Computed values

Crystal	System	Theory	Remark	XPS chemical shift ΔE_b of the In 3d level relative to its mean in the defect-free film [eV]
a-InGaZnO4 (low density, 4.75 g/cc)	In atom (neighbours O at 2.10, 2.14, 2.27 and 2.44 Å; H at 1.78 Å; nearest metal Ga at 3.27 Å; 1.78 Å from the defect) at an O vacancy holding one H (charge -1; as H on metal; the missing O was bonded to 3 In; nearest metals In at 2.0 Å, In at 2.6 Å, In at 2.9 Å, Zn at 3.1 Å and In at 3.6 Å)	r2SCAN ΔSCF	not checked against measurements; a learned potential made the glass; metals trap two of the electrons, and in HSE06 such forms are almost never as stable as charge +1; without the cell's charged background, about 0.2 eV higher per unit of positive charge	0.35